Formula & Symmetry & System & Functional & Remark & Result \\
\hline
pristine ruthenium (0001) substrate & - & C atom (in C10H9Ru; bonded to H and 2 C, and to 2 Ru of the surface; one of 2 alike) of reacted RuCp2 (split into C10H9Ru (on Ru) and H (on Ru)), coverage 0.99 per nm² & r2SCAN ΔSCF on r2SCAN+rVV10 geometries & its lab check passed, but had no case like this; other products may be lower & C 1s core-level binding energy relative to E_F (calibrated against one experimental peak) 284.55 eV \\
the gas-phase dissociative ionization e⁻ + SnCl2(OiPr) → SnCl(OiPr) + Cl⁺ + 2 e⁻ & - & - & ωB97M-V//ωB97X-D3(BJ) & not checked against measurements & thermochemical reaction threshold ΔE(0 K) 14.80 eV \\
gas-phase DI process e⁻ + Hf(NH₂)₃ → 2e⁻ + Hf(NH₂)₂⁺ + NH₂ & - & - & B2GP-PLYP-D3(BJ)//ωB97X-D3(BJ) & not checked against measurements & thermochemical reaction threshold ΔE(0 K) 10.56 eV \\
an isolated pair of neutral Tc and Lu atoms & - & lowest electronic state found, classical scattering by the repulsive part of the potential, by centre-of-mass energy & scalar-relativistic CCSD(T) & not checked against measurements; less sure, as one determinant describes the pair poorly & momentum transfer cross-section σ_mt at a collision energy of 100 eV 4.60 Å²; momentum transfer cross-section σ_mt at a collision energy of 300 eV 3.11 Å²; momentum transfer cross-section σ_mt at a collision energy of 1000 eV 1.86 Å²; momentum transfer cross-section σ_mt at a collision energy of 3000 eV 1.05 Å² \\
rutile (titania) & - & H interstitial (Hᵢ), charge 0, spin 1/2, about C1 symmetry, nucleus: Ti with 6 O at 1.90 to 2.01 Å, 3.56 Å from the atom with the most spin & r2SCAN on HSE06 geometries & not checked against measurements & e²qQ/h of ⁴⁷Ti -15.1 MHz \\
cation-codoped polar orthorhombic Hf₀.₅Zr₀.₅O₂ containing Ge (6.25% of cation sites) and Ti (6.25% of cation sites) & - & stress-free, one quasi-random Hf14Zr14Ge2Ti2O64 cell & r2SCAN & not checked against measurements & ⟨ε_∞⟩ 4.91 \\
a-Ta₂O₅ (4.7 OH/nm²) & - & bis(ethylcyclopentadienyl)ruthenium adsorbed on a full inhibitor layer of (dimethylamino)trimethylsilane (bound by SiMe3(NMe2) + H* → SiC3H9* + C2H7N; 3.9 per nm²), less one molecule per cell,, 1.27 nm² cell & transition-state theory on rev-vdW-DF2//r2SCAN+rVV10 & not checked against measurements; crowded by its periodic images; one patch of a glass that a learned potential made; the slab has a lower form; with estimated vibrations & Arrhenius desorption activation energy of the intact molecule at 250 °C 0.59 eV; log10 of the molecular desorption rate constant in s⁻¹ at 150 °C 11.2; log10 of the molecular desorption rate constant in s⁻¹ at 250 °C 12.6 \\
wurtzite ZnO & P63mc & vacancy of Zn, charge -1, spin 1/2, about Cs symmetry, nucleus: O with 4 Zn at 1.96 to 1.99 Å, 3.01 Å from the atom with the most spin, mean of 2 alike & r2SCAN on HSE06 geometries & - & e²qQ/h for ¹⁷O -0.58 MHz; local spin population from Voronoi analysis 0.038 electrons \\
MeSH adsorbed on hydroxylated monoclinic HfO2(-111), with 2.3 terminal OH and 2.3 bridging OH per nm² & - & coverage 0.76 per nm², intact & r2SCAN+rVV10 & - & net Bader charge of the adsorbate 0.04 e; change in vacuum level on adsorption -0.26 eV \\
rhombohedral Sb2Te3 & R-3m & interstitial Si, in the growth that favours it most, with chemical potentials relative to the elements of -0.02 eV for Si & r2SCAN+rVV10 with HSE06 band edges & an unsure finite-size correction; a lower state may be missing; not checked against measurements & E_f(q = +4, E_F = E_VBM) 1.25 eV; E_f(q = +3, E_F = E_VBM) 1.43 eV; E_f(q = +2, E_F = E_VBM) 1.21 eV; defect formation energy E^f for a mid-gap Fermi level 1.64 eV \\
breaking of the Ge-Si bond in a cluster model of SiGe, Ge(GeH₃)(SiH₃)(OH)-SiH₃, on reaction with F⁻ in the aqueous phase & - & 3 further explicit waters, etchant at 1 mol/L, direct path with no adduct & r2SCAN-D4/SMD//B3LYP-D4 & this method missed its lab check; the change with temperature is unreliable; rough, as its top isn't a saddle; ωB97M-V's barriers for Ge and SiGe are far above those from measured etch rates & log10 of the reaction rate per bond in 1/s from the Eyring equation at 80 °C with 1 M etchant -9.6 \\
CoF + F channel of gas-phase CoF₂ dissociation & - & - & r2SCAN-D4//ωB97X-D3(BJ) & not checked against measurements; a ground state's spin is unsure & BDE(0 K) 5.32 eV \\
uncovered (111) face of CoSi₂ with a terminal silicon–cobalt–silicon trilayer & - & surface Co atom (bonded to 7 Si, and to Ge of the adsorbate; 0.4 Å below the adsorbate-free surface's top heavy atom) beside reacted GeCl4 (split into Cl3Ge (on Co and Si) and Cl (on Co and Si)), coverage 0.91 per nm² & r2SCAN ΔSCF on r2SCAN+rVV10 geometries & its lab check passed, but had no case like this; its calibration, in a metal, may not carry over; other products may be lower & Co 2p3/2 core-level binding energy relative to E_F (calibrated against one experimental peak) 778.71 eV \\
the gas-phase dissociative ionization e⁻ + GaHFCl → GaFCl + H⁺ + 2 e⁻ & - & - & PBE0-D3(BJ)//ωB97X-D3(BJ) & not checked against measurements & thermochemical reaction threshold ΔE(0 K) 16.82 eV \\
4H-SiC & P63mc & Nb on Si's site, 4H polytype, quasi-cubic (k) Si site, charge +1, no free-carrier scattering, 1e20 defects/cm³, averaged over directions & r2SCAN + T-matrix and Boltzmann transport & this method missed its lab check on dopants that give free carriers & κ_L (300 K, defect mass perturbation only) 195 W m⁻¹ K⁻¹ \\
C2 on the Mo/Si-terminated (110) surface of tetragonal MoSi₂ & - & - & rev-vdW-DF2 & - & closest C(ads)–Si(surf) contact 2.09 Å; closest C(ads)–Mo(surf) contact 2.10 Å; length of the C–C bond in the adsorbed state 1.34 Å \\
clean (0001)-oriented α-Al₂O₃ surface & - & F atom (bonded to Mo; F-Mo 1.83 Å; one of 3 alike) of intact adsorbed MoF6, coverage 0.73 per nm² & r2SCAN on r2SCAN+rVV10 geometries & partly dissociated, with a bond stretched by over 18%; at best metastable, as a reacted form is lower; a bond of the surface opens & F Bader charge (ground state) -0.53 e; spread of the F 1s initial-state shifts across like atoms (highest minus lowest) 0.58 eV \\
gaseous TaHF & - & name: fluorohydridotantalum & ωB97M-V without VV10//ωB97X-D3(BJ) & a ground state's spin is unsure & dipole moment μ 1.45 D \\
HfCo₂Si₂ & I4/mmm & - & r2SCAN + Boltzmann transport & this method missed its lab check & electron-phonon resistivity at 373 K along [100] 23.6 micro-ohm cm; ρ_ph along the c axis at 373 K 9.66 micro-ohm cm; directionally averaged electron-phonon resistivity at 373 K 15.9 micro-ohm cm \\
gaseous FeCpEt(CO) & - & name: carbonyl(cyclopentadienyl)(ethyl)iron & PBE0-D3(BJ)//ωB97X-D3(BJ) & not checked against measurements; a ground state's spin is unsure & ionisation energy (vertical) 6.77 eV; AIE 6.62 eV \\
gas-phase reaction [AlH2Me]2 → 2 AlH2Me & - & - & a collision-limit estimate on ωB97M-V//PBE0-D3(BJ) & not checked against measurements & log10(k∞,max/s⁻¹) at 200 °C 2.5; log10(k∞,max/s⁻¹) at 300 °C 5.1; log10(k∞,max/s⁻¹) at 400 °C 7.0 \\
gaseous Ru(allyl)2⁻ & - & doublet, anion of: bis(allyl)ruthenium & ωB97X-D3(BJ) & - & Hirshfeld partial charge on ruthenium 0.19 e; Hirshfeld charge on each allyl ligand -0.60 e; Hirshfeld spin population on the Ru atom 0.97; Hirshfeld spin population on each allyl ligand 0.01 \\
BaAl2Si2 & Cmcm & r2SCAN structure, axes a < c < b & PBEsol & - & specific Sharvin conductance, (001) plane 0.142 ×10¹⁵ S/m²; specific Sharvin conductance, (100) plane 0.183 ×10¹⁵ S/m²; specific Sharvin conductance, (010) plane 0.151 ×10¹⁵ S/m²; specific Sharvin conductance, (110) plane 0.179 ×10¹⁵ S/m²; specific Sharvin conductance, (101) plane 0.179 ×10¹⁵ S/m²; specific Sharvin conductance, (011) plane 0.145 ×10¹⁵ S/m² \\
A-type lanthana & - & Sc at the La position (ScLa), in its lowest form at each charge & HSE06 & the supercell may bias an open shell's anisotropy; unreliable, as a carrier is only weakly bound; not checked against measurements & change in charged-state formation energy at E_F = VBM, q = -1, hydrostatic ΔV/V = -1.5% -39 meV; change in charged-state formation energy at E_F = VBM, q = -1, hydrostatic ΔV/V = +1.5% 16 meV; E_form(ε_biax = -2%) − E_form(ε_biax = 0), (001) plane, q = -1, E_F = E_V -187 meV; E_form(ε_biax = +2%) − E_form(ε_biax = 0), (001) plane, q = -1, E_F = E_V 15 meV; change in defect formation energy at -1% strain under uniaxial stress along [100] for charge state -1, most favorable orientation, Fermi level at the VBM -56 meV; change in defect formation energy at +1% strain under uniaxial stress along [100] for charge state -1, most favorable orientation, Fermi level at the VBM -26 meV \\
gas-phase negative ion formation via e⁻ + ScOCl → ScO + Cl⁻ & - & - & CCSD(T)//ωB97X-D3(BJ) & not checked against measurements & thermochemical reaction threshold ΔE(0 K) 1.23 eV \\
P42/nmc-phase ZrO₂ whose cation sites are 12.5% Sc and whose O sites are 3.12% vacant, the vacancies compensating the dopant & - & stress-free, one quasi-random Zr28Sc4O62 cell & r2SCAN & the same calculation in r2SCAN+rVV10 missed its lab check & mean static k value at fixed strain 41.6; smallest principal component of the clamped static dielectric tensor 21.3; intermediate principal static κ at fixed strain 44.9; maximum principal value of the clamped static dielectric tensor (constant strain) 58.7 \\
rocksalt-structured AlN with substitutional Ga at a cation fraction of 16.7% & - & stress-free, one quasi-random Al40Ga8N48 cell & r2SCAN & - & unit-cell parameter a 4.071 Å \\
transfer of the acetylacetonate ligand from adsorbed Al(acac)I to the Al/Co-terminated CoAl(110) surface to give adsorbed AlI & - & acac: acetylacetonate & harmonic transition-state theory on RPBE//rev-vdW-DF2 & a pose with a barely broken bond is lower; the saddle has no imaginary mode on a rigid slab; DFT didn't follow the whole path & log10 of the forward rate coefficient in s⁻¹ at 200 °C -6.9; log10 of the forward rate coefficient in s⁻¹ at 300 °C -3.8; log10 of the forward rate coefficient in s⁻¹ at 400 °C -1.6 \\
reaction [Ru(OH)₃(H₂O)₃]⁺(aq) ⇌ [Ru(OH)₄(H₂O)₂](aq) + H⁺(aq) & - & - & PBE0-D3(BJ)/SMD//B3LYP-D4 with no outer waters and a literature proton hydration energy & the same calculation in ωB97M-V/SMD missed its lab check; the method's mean absolute error on like measurements is 4.1 log units & pKa value at 25 °C 2.7 \\
iridium & Fm3̄m & unsupported Ø 1.24 nm nanowire with [110] axial orientation, made, 23 atoms per repeat & r2SCAN & magnetic here, unlike the bulk, perhaps spuriously; functionals differ widely on its moments; its moments gain little, and may vanish with more k-points; a lower magnetic state may have been missed & density of states at the Fermi level 1.05 states/(eV atom) \\
sinoite (disilicon dinitride oxide) & - & Si monovacancy (VSi), net spin 1 μB at charge -3 and 0 μB at charge -4 & HSE06 & an unsure charge correction; such values missed their lab check & emission linewidth at 0 K for electron capture by the -3 charge state 0.61 eV; full width at half maximum of the emission band at 0 K for hole capture at charge -4 0.55 eV \\
silicon & Fd3̄m & cleavage along a (100) plane doped with In at Si sites, 1.69 In per nm² or 1 per 4 primitive cells of the plane, neutral cell, cut between atomic planes 1.36 Å apart, with In on the relaxed surface after cleaving & r2SCAN & may be a surface state & ionization energy from the highest occupied level of the In-containing surface 4.74 eV \\